compound & space group & functional & remark & mean electron mass [m_e] \\
\hline
Lu2NbPO8 & P-42m & mBEEF & - & 2.55 \\
ZnAuCuSiSe4 & I-4, #82 & DFT-HSE06 & - & 0.12 \\
Tl$_{3}$Ca$_{3}$Se$_{2}$SCl$_{3}$ & Cm & DFT (LDA) & doubtful & 1.21 \\
Ca$_{5}$As$_{7}$P & Cm & DFT-r2SCAN & doubtful & 0.44 \\
Sn$_{3}$Mg$_{4}$GeSb$_{8}$ & P1 & DFT-PBEsol & - & 0.05 \\
Ag$_{2}$PbSe$_{2}$ & I4/mmm & DFT-r2SCAN & - & 0.08 \\
Pb$_{2}$Tl$_{2}$S$_{3}$ & C2/m & rVV10 & - & 0.19 \\
GaAsSiS & P3m1 & HSE06+D3(BJ) & - & 0.39 \\
Al$_{2}$HgSe$_{2}$Te$_{2}$ & C2 & DFT-r2SCAN & doubtful & 0.22 \\
Cs2SCl6 & Fm-3m & mBEEF & - & 0.81 \\
InB$_{4}$PAs$_{4}$ & I$\bar{4}$ & DFT-PBEsol & - & 0.34 \\
TiCsO$_{6}$I & P312 & r2SCAN+D3(BJ) & - & 0.87 \\
MgGa2HfO6 & R3 & AM05 & - & 0.37 \\
InSrSiH & P3m1 & DFT-PBEsol & - & 0.26 \\
Cd6TeS5 & Cm & PBEsol+D3 & - & 0.10 \\
Pb2Sb2O4IBr & Pm & AM05 & - & 0.85 \\
Pb$_{3}$SiO$_{6}$ & R$\bar{3}$ & TASK & - & 2.07 \\
Ra3SrO4 & Cmmm & TASK & - & 0.51 \\
Fr2RbBiH6 & Fm-3m & DFT-r2SCAN & - & 0.48 \\
Pb$_{3}$CaTe$_{2}$Br$_{4}$ & Pm & rVV10 & - & 0.40 \\
Sc2CS & R3m & DFT-r2SCAN & - & 0.32 \\
Al$_{2}$TeSe$_{4}$ & I4/m & TASK & - & 0.70 \\
Al$_{2}$Ga$_{2}$PSb$_{3}$ & Cm & DFT-PBEsol & - & 0.09 \\
LuYRbF$_{7}$ & Amm2 & DFT-r2SCAN & - & 0.57 \\